Calculated properties

1. CoMnS4V (space group Imma): MACE-MPA-0 (machine-learned potential) volume 16.3 Å³ per atom
2. AlN4Sc2Y (space group P2/m): r2SCAN+rVV10 volume 11.6 Å³ per atom
3. Ge5Si (space group I-4m2): TPSS calculated smallest direct gap 0.541 eV
4. HfO6Pb2Ti (space group Pmm2), (001) plane strained biaxially by +2.4%: PBEsol volume 13.7 Å³ per atom
5. Li2SiO3 (space group Cmc21), -2.4% biaxial strain in the (100) plane: LDA longest distance from Li to its first shell of neighbours 2.055 Å, strain normal to the (100) plane 1.809 %
6. Al2AsGa6P7 (space group P3m1): r²SCAN volume 20.6 Å³ per atom
7. Ca2Ir2O5 (space group Pbam): PBEsol density of states within about 0.4 eV of the Fermi level 0.537 states/eV per atom, shear modulus (Hill average) 65.68 GPa, Young's modulus (Hill average) 175.7 GPa, Poisson's ratio (Hill average) 0.337, longitudinal speed of sound in a polycrystal 5.526 km/s, transverse speed of sound in a polycrystal 2.738 km/s
8. Li2Se2V (space group P-4m2): r²SCAN (remark: doubtful: it includes the strain energy of another functional's geometry) formation energy -1.05 eV per atom
9. Ge3SSe2 (space group P-3m1): PBE lowest optical phonon at the zone centre (negative if imaginary) -102.2 cm⁻¹
10. Sn3ReS6Se2 (space group P3m1): vdW-DF calculated band gap 0.00 eV
11. Mo2N3Zr (space group P-3m1), (0001) plane strained biaxially by +1%: PBE calculated band gap 0.00 eV
12. As5GaIn4 (space group I-4m2): PET-OMAD-S (machine-learned potential) shear modulus (Hill average) 25.53 GPa, Young's modulus (Hill average) 66.09 GPa, elastic constant C11 93.09 GPa, elastic constant C12 23.69 GPa, elastic constant C13 43.37 GPa, elastic constant C33 75.60 GPa
13. fluorite-type H2V: PBEsol lowest optical phonon at the zone centre (negative if imaginary) 1208 cm⁻¹
14. ThZn2 (space group P6/mmm), in the ThNi2 lattice: r2SCAN+rVV10 (remark: doubtful) mean Fermi velocity 3.726 10⁵ m/s
15. As2Cl2PtZr (space group P2/m), at p = 6 GPa: PW91 density of states within about 0.2 eV of the Fermi level 0.346 states/eV per atom
16. AuCuNi4Sn2 (space group Amm2): SCAN (remark: doubtful: it includes the strain energy of another functional's geometry) formation energy -0.03 eV per atom
17. Co7Cu3 (space group Amm2), +2% uniaxial deformation along [010]: MEAM (force field) volume 11.5 Å³ per atom
18. BiScH6 (space group Fm-3m): PBEsol lowest optical phonon at the zone centre (negative if imaginary) -94.66 cm⁻¹
19. KLiTe (space group P4/nmm), (001)-plane biaxial strain: +3%, cell clamped out of plane: PBEsol static dielectric constant 9.5
20. WS2, sheet, +1% biaxial strain in its plane: SevenNet-0 (machine-learned potential) energy relative to the unstrained cell 3.070 meV/atom, mean in-plane stress, positive in tension 1.645 N/m
21. NiPtSi2 (space group Pmc2_1), (001) plane strained biaxially by -1.5%: PBE calculated band gap 0.00 eV
22. ZrGe2O6 (space group C222): MACE-MPA-0 (machine-learned potential) formation energy -2.24 eV per atom
23. NiO2, sheet, +1.5% biaxial strain in its plane: WC lowest optical phonon at the zone centre (negative if imaginary) 483.1 cm⁻¹
24. Mg2O3Zn (space group P3m1), (0001) plane strained biaxially by -2.4%: PBEsol electron effective mass 0.30 electron masses
25. wurtzite AlSb (space group P6_3mc), (0001) plane strained biaxially by +1.5%: CHGNet 0.3.0+D3(BJ) (machine-learned potential) energy relative to the unstrained cell 2.326 meV/atom, mean in-plane stress, positive in tension 0.896 GPa
26. SrZn2Sb2 (space group P-3m1), +1.5% uniaxial strain along [11-20]: RPBE energy relative to the unstrained cell 1.267 meV/atom, uniaxial stress, positive in tension 0.920 GPa
27. Ag6S2HCl (space group C2): TPSS calculated band gap 1.07 eV
28. N3Sc2Y (space group Immm): LDA (remark: doubtful: it includes the strain energy of another functional's geometry) formation energy -2.17 eV per atom
29. EuAl2Si2 (space group P-3m1): PBE largest spin moment on one atom 6.498 μB
30. MoNa2O6Ti (space group R3): PBE volume 11.8 Å³ per atom
31. PdGe (space group P63mc), on the lattice of PbGe: r²SCAN calculated band gap 0.00 eV
32. La2ScTaO7 (space group Cmmm), on the lattice of La2LuTaO7: PBEsol calculated band gap 2.68 eV